Calculated properties

## MnI2·2H2O (C2/m)
r2SCAN+rVV10 results
computed smallest valence-to-conduction band separation at the same k-point: 2.89 eV

## orthorhombic Na2Cd2O3 (Imma)
r2SCAN+U results
atomic volume: 15.1 A^3/atom